Simulation summary

formula & symmetry & case & method & remark & result & experiment \\
\hline
monoclinic ZrO2 & P21/c & - & PBEsol & - & lowest zone-center optical phonon frequency (negative if imaginary) 107.2 cm⁻¹; isotropic average of the lattice thermal conductivity tensor at 300 K 10.53 W/(m K); direction-averaged lattice contribution to the thermal conductivity at 300 K with every element isotopically pure 10.64 W/(m K) & thermal conductivity 7.1 W/(m K) (monoclinic, ceramic, 298 K) \\
Bi1 V1 Zr1 & I4/mmm, #139 & - & PBEsol & - & lowest zone-center optical phonon frequency (negative if imaginary) 76.93 cm⁻¹ & - \\
Ca2 Cl5 Rb1 & Immm, #71 & +3.6% shear strain between [010] and [100] & HSE06 & - & lowest zone-center optical phonon frequency (negative if imaginary) 31.17 cm⁻¹ & - \\
Cs3Li3P2 & R-3m & on the lattice of Cs3Li3As2 & r2SCAN & - & lowest zone-center optical phonon frequency (negative if imaginary) 29.40 cm⁻¹ & - \\
Cd1 Ni1 Se4 Sn1 & I-4, #82 & on the lattice of CdZnSnSe4 & MACE-MPA-0 (machine-learned potential) & - & lowest zone-center optical phonon frequency (negative if imaginary) 48.98 cm⁻¹ & - \\
Rb2LiIrBr6 & P-3m1 & on the lattice of Cs2LiIrBr6 & r2SCAN & - & lowest zone-center optical phonon frequency (negative if imaginary) 15.70 cm⁻¹; one-third of the trace of the high-frequency dielectric tensor 3.149; directionally averaged long-wavelength refractive index 1.774; Δn (ne − no) 0.001 & - \\
Al1 C1 Ta1 Zr1 & P-6m2, #187 & - & PBEsol & - & lowest zone-center optical phonon frequency (negative if imaginary) 65.71 cm⁻¹; phonon contribution to the basal-plane electrical resistivity at 300 K 30.91 μΩ·cm; ρph(300 K) along c 46.51 μΩ·cm; λ 0.413; electronic mean free path at T = 300 K 6.163 nm & - \\
MoSi2-type Cr₂Al & - & +2% uniaxial strain along [100] & r2SCAN & - & lowest zone-center optical phonon frequency (negative if imaginary) 228.7 cm⁻¹ & - \\
ordered Mg₀.₂Zn₀.₈Te & I-4m2, #119 & - & PBEsol & - & lowest zone-center optical phonon frequency (negative if imaginary) 35.59 cm⁻¹; one-third of the trace of the high-frequency dielectric tensor 8.248; isotropic average of the lattice thermal conductivity tensor at 300 K 11.12 W/(m K); in-plane (⊥ c) lattice thermal conductivity at 300 K 12.91 W/(m K); direction-averaged lattice contribution to the thermal conductivity at 300 K with every element isotopically pure 11.45 W/(m K); directionally averaged long-wavelength refractive index 2.872 & - \\
Hf2 N2 Te1 & Immm, #71 & - & MACE-MPA-0+D3(BJ) (machine-learned potential) & - & lowest zone-center optical phonon frequency (negative if imaginary) 27.92 cm⁻¹ & - \\
Ga1 In1 Mg1 Sc1 & Pmmm, #47 & - & PBEsol & - & lowest zone-center optical phonon frequency (negative if imaginary) 111.4 cm⁻¹; λ 0.201; electronic mean free path at T = 300 K 17.12 nm & - \\
Ag1 Sc1 & Cmcm, #63 & - & PBEsol & - & lowest zone-center optical phonon frequency (negative if imaginary) 88.60 cm⁻¹ & - \\
Al3 Mg3 O2 S1 Sb3 & Cm, #8 & - & SevenNet-l3i5 (machine-learned potential) & doubtful: the cell's symmetry or starting geometry may have kept it from a lower structure & lowest zone-center optical phonon frequency (negative if imaginary) 41.09 cm⁻¹ & - \\
HgZn4SSe4 & R3m & -0.5% biaxial strain in the (10-10) plane & HSE06 & - & lowest zone-center optical phonon frequency (negative if imaginary) 25.32 cm⁻¹ & - \\
Au2HPS4 & P1 & on the lattice of Ag2HPS4 & r2SCAN & - & lowest zone-center optical phonon frequency (negative if imaginary) 39.59 cm⁻¹; one-third of the trace of the high-frequency dielectric tensor 6.939; directionally averaged long-wavelength refractive index 2.634 & - \\
Au4 Hf1 & I4/m, #87 & - & r2SCAN & - & lowest zone-center optical phonon frequency (negative if imaginary) 71.36 cm⁻¹ & - \\
Fe2 O6 Sb1 Sc1 & R3, #146 & - & r2SCAN & not the ground state & lowest zone-center optical phonon frequency (negative if imaginary) -809.9 cm⁻¹ & - \\
TaMo3 & Immm & +4.5% shear strain between [010] and [001] & EAM (force field) & - & lowest zone-center optical phonon frequency (negative if imaginary) 133.2 cm⁻¹ & - \\
Cu1 Pt2 Ti1 & I4/mmm, #139 & - & HSE06 & - & lowest zone-center optical phonon frequency (negative if imaginary) 114.5 cm⁻¹ & - \\
Al2 As1 In2 Sb3 & P-4m2, #115 & - & HSE06 & - & lowest zone-center optical phonon frequency (negative if imaginary) 48.66 cm⁻¹ & - \\
Fr2 H3 Rb1 & I4/mmm, #139 & -3% biaxial strain in the (100) plane, other dimensions held & SG4 & - & lowest zone-center optical phonon frequency (negative if imaginary) 23.55 cm⁻¹ & - \\
Ag3 Ca1 Sr2 & P4/mmm, #123 & - & PBEsol & - & lowest zone-center optical phonon frequency (negative if imaginary) 47.78 cm⁻¹; phonon contribution to the basal-plane electrical resistivity at 300 K 16.97 μΩ·cm; ρph(300 K) along c 19.68 μΩ·cm; λ 0.397; electronic mean free path at T = 300 K 7.524 nm & - \\
P3 Pd1 Zr2 & P-4m2, #115 & - & HSE06 & - & lowest zone-center optical phonon frequency (negative if imaginary) 68.16 cm⁻¹ & - \\
As1 O3 Sc1 & R3m, #160 & on the lattice of YAsO3 & PBEsol & - & lowest zone-center optical phonon frequency (negative if imaginary) 149.5 cm⁻¹; one-third of the trace of the high-frequency dielectric tensor 3.936; directionally averaged long-wavelength refractive index 1.984; Δn (ne − no) -0.194 & - \\
Ag2 Ca1 Ge1 S4 & I222, #23 & +0.75% uniaxial strain along [100] & SevenNet-0 (machine-learned potential) & - & lowest zone-center optical phonon frequency (negative if imaginary) 47.29 cm⁻¹ & - \\
InGa3As3Sb & Pm & - & PET-OMat-S (machine-learned potential) & - & lowest zone-center optical phonon frequency (negative if imaginary) 37.90 cm⁻¹ & - \\
Al1 Cu1 Te2 & I-42d, #122 & -1.6% biaxial strain in the (001) plane & r2SCAN & - & lowest zone-center optical phonon frequency (negative if imaginary) 60.66 cm⁻¹ & - \\
ordered Sn₀.₂₅Si₀.₂₅Ge₀.₅ & P3m1, #156 & - & PBEsol & - & lowest zone-center optical phonon frequency (negative if imaginary) 33.32 cm⁻¹ & - \\
MoIr & P-6m2 & - & HSE06 & - & lowest zone-center optical phonon frequency (negative if imaginary) 166.0 cm⁻¹ & - \\
As1 Cd1 Cl1 O2 & P2₁/m, #11 & - & r2SCAN & doubtful: two programs disagree under PBEsol & lowest zone-center optical phonon frequency (negative if imaginary) -221.2 cm⁻¹ & - \\
Ca1 N1 Pt1 & P4₂/mmc, #131 & +3% biaxial strain in the (110) plane & PET-MAD-S 1.6 (machine-learned potential) & - & lowest zone-center optical phonon frequency (negative if imaginary) 46.96 cm⁻¹ & - \\
Fe2CoSn & F-43m & - & HSE06 & doubtful: the run may have ended in a false, metastable or unconverged electronic or spin state & lowest zone-center optical phonon frequency (negative if imaginary) -154.7 cm⁻¹ & - \\